Calculated properties

MnCoZnGa (space group No. 121) | r²SCAN | magnetic polarization J: 0.91 T | DOS spin polarization at E_F: -22 %
Sc5In6 (space group Immm) | r²SCAN | magnetic polarization J: 0.056 T | DOS spin polarization at E_F: 17 %